Calculated properties

Within r²SCAN, Ti4NbCN4 (I4/mmm) is found to have a signed distance to the hull of all other phases (positive above) of 39 meV atom⁻¹ and a DOS(EF) of 0.42 per eV per atom.